Q: What does r2SCAN+rVV10 give for the reaction Ta(NtBu)(NMe2)3 → Ta(NtBu)(NMe2)2* + NMe2* (Ta(NtBu)(NMe2)3 = (tert-butylimido)tris(dimethylamido)tantalum) at a full inhibitor layer of butanethiol (bound by BuSH → C4H9* + S* + ½ H2; 2.7 per nm²) on clean W(110) surface (1.48 nm² periodic slab model) (remark: the inhibitors move aside, over an unknown barrier)?
A: The reacting Ta-N distance at the transition state is 3.10 Å and the reacting N-W distance at the transition state is 2.11 Å.